ωB97M-V/SMD//B3LYP-D4 with no outer waters predicts that [Ge(C3H3O4)(OH)3](aq) + C3H4O4(aq) = [Ge(C3H2O4)2(H2O)2](aq) + H2O (ligand, in any protonation state: malonate) (remark: not checked against measurements, and ωB97M-V/SMD's mean absolute error on binding constants is 8.1 log units) has a log10 of the equilibrium constant at 25 °C of -2.7 and a standard Gibbs energy of reaction at 25 °C of 15.7 kJ/mol.
r2SCAN-D4/SMD//B3LYP-D4 with 12 explicit outer waters predicts that [MoO2(OH)2(H2O)](aq) + C6H6O3(aq) = [MoO2(C6H5O3)(OH)(H2O)](aq) + H2O (ligand, in any protonation state: maltolate) (remark: not checked against measurements, and ωB97M-V/SMD's mean absolute error on binding constants is 1.8 log units) has a log10 of the equilibrium constant at 25 °C of 8.1.
DLPNO-CCSD(T)/CBS//B3LYP-D4 plus ωB97M-V/SMD solvation with no outer waters predicts that [B(OH)3](aq) + C2H5NO2(aq) = [B(C2H4NO2)(OH)2](aq) + H2O (ligand, in any protonation state: glycinate) (remark: not checked against measurements, and ωB97M-V/SMD's mean absolute error on binding constants is 8.1 log units) has a log10 of the equilibrium constant at 25 °C of -1.0.
PBE0-D3(BJ)/SMD//B3LYP-D4 with no outer waters and a literature proton hydration energy predicts that the aqueous equilibrium [HfCl2(OH)2(H2O)2] + Cl⁻ + H⁺ ⇌ [HfCl3(OH)(H2O)2] + H2O (remark: not checked against measurements, and ωB97M-V/SMD's mean absolute error on binding constants is 8.1 log units) has a log10 of the equilibrium constant at 25 °C of 7.2.
ωB97M-V/SMD//B3LYP-D4 with 12 explicit outer waters gives [B(OH)3](aq) + C2H2O4(aq) = [B(C2O4)(OH)(H2O)](aq) + H2O (ligand, in any protonation state: oxalate) (remark: not checked against measurements, and ωB97M-V/SMD's mean absolute error on binding constants is 1.8 log units; a species often fell apart among outer waters) a log10 of the equilibrium constant at 25 °C of 1.0 and a standard Gibbs energy of reaction at 25 °C of -5.9 kJ/mol.
r2SCAN-D4/SMD//B3LYP-D4 with 12 explicit outer waters predicts that the binding of neutral C6H8O7 to [MoO2(OH)2(H2O)] in water yielding [MoO2(C6H7O7)(OH)] and 2 H2O (ligand, in any protonation state: citrate) (remark: not checked against measurements, and ωB97M-V/SMD's mean absolute error on binding constants is 1.8 log units) has a log10 of the equilibrium constant at 25 °C of 8.3.
ωB97M-V/SMD//B3LYP-D4 with no outer waters predicts that [Ta(H3SiO4)(OH)4(H2O)](aq) + H4SiO4(aq) = [Ta(H3SiO4)2(OH)3(H2O)](aq) + H2O (ligand, in any protonation state: silicate) (remark: not checked against measurements, and ωB97M-V/SMD's mean absolute error on binding constants is 8.1 log units) has a log10 of the equilibrium constant at 25 °C of 2.2 and a standard Gibbs energy of reaction at 25 °C of -12.5 kJ/mol.
ωB97M-V/SMD//B3LYP-D4 with 12 explicit outer waters gives the binding of neutral C2H6O2 to [TaO(OH)3(H2O)2] in water yielding [Ta(C2H4O2)(OH)3(H2O)] and 2 H2O (ligand, in any protonation state: ethylene glycol) (remark: not checked against measurements, and ωB97M-V/SMD's mean absolute error on binding constants is 1.8 log units) a log10 of the equilibrium constant at 25 °C of 5.1 and a standard Gibbs energy of reaction at 25 °C of -29.4 kJ/mol.